Computed values

DFT-PBE gives GaB$_2$As$_3$ (Imm2) (ε$_{biax}$ = +0.5% in the (001) plane) (remark: without LO-TO splitting) a highest phonon wavenumber at q = 0 (without LO–TO splitting) of 621 cm⁻¹.